Calculated properties

CeO2(111)/CaF2(111)
functional: r2SCAN+rVV10 with HSE06 band edges
VBO (CeO2 − CaF2): 2.48 eV
CBO (CeO2 − CaF2): -3.53 eV

La2O2S(0001)/rhombohedral Al2O3(0001) stack
functional: r2SCAN+rVV10
work of separation: 1.77 J m⁻²
minimum interfacial distance: 1.79 Å
interface dipole barrier: -0.855 eV

LiPd4Zn8 in I4/mmm
functional: r2SCAN meta-GGA
crystallographic density D_x: 7.82 g/cm^3
energy relative to the most stable decomposition products: 70 meV/atom
cohesive energy: 2.67 eV per atom
DOS(E_F): 0.32 per eV per atom

junction between β-Ga2O3 and β-In0.5Al1.5O3 on β-Ga2O3(010)
functional: a dielectric-dependent hybrid + spin-orbit coupling
remark: this method failed a lab check: barrier for holes
VBO (β-Ga2O3 − β-In0.5Al1.5O3): 0.225 eV

Fm-3m LaTe(100) on Pnma YScO3(100)
functional: r2SCAN+rVV10
minimum interfacial distance: 2.29 Å
interface dipole barrier: 0.0869 eV

junction between β-Ga0.75Al1.25O3 and β-AlGaO3 on β-Ga0.75Al1.25O3(−201)
functional: a dielectric-dependent hybrid + spin-orbit coupling
CBO (β-AlGaO3 − β-Ga0.75Al1.25O3): -0.219 eV
computed band gap of β-Ga0.75Al1.25O3: 6.70 eV
computed band gap of β-AlGaO3: 6.39 eV

a-Al2O3 with a Ru3Ba metal gate
functional: r2SCAN with HSE06 band edges
remark: a learned potential made the glass; doubtful
barrier height Φ_Bp: 5.01 eV

La2BiO2(101)/hexagonal MoTe2(0001) interface
functional: r2SCAN+rVV10 with HSE06 band edges
remark: this method failed a lab check: a barrier's change between two metals on one substrate
barrier height Φ_Bn: 0.244 eV
barrier height Φ_Bp: 0.964 eV

FeP2(010)/V2O5(001) stack
functional: r2SCAN+rVV10
work of separation: 1.02 J m⁻²
minimum interfacial distance: 1.55 Å
interface dipole barrier: -2.10 eV

R-3m RbNdS2(10-14) on P-4m2 HgCdTe2(112) [zincblende (110)]
functional: r2SCAN+rVV10 with HSE06 band edges
remark: 4f levels left out
VBO (RbNdS2 − HgCdTe2): -1.19 eV
CBO (RbNdS2 − HgCdTe2): 1.45 eV

P63/mmc Ti(10-10) on R-3m CuGaO2(01-12)
functional: r2SCAN+rVV10
minimum interfacial distance: 1.82 Å
interface dipole barrier: -0.768 eV

Cm ScAl3N4(010) [wurtzite (11-20)] on Fd-3m CoCr2O4(111)
functional: r2SCAN+rVV10
work of separation: 2.20 J m⁻²
minimum interfacial distance: 1.81 Å
interface dipole barrier: -0.967 eV